DFT results

formula	space group	system	functional	remark	mean outward shift of the defect site's first shell of neighbours [Å]	largest shift of a host atom [Å]
Au₂GdSi₂	P4/nmm	neutral Si vacancy (5-fold site), 30-atom cell	PBEsol	doubtful: a reported test of magnetic order or of stability may not show what is said of it	-0.395	1.594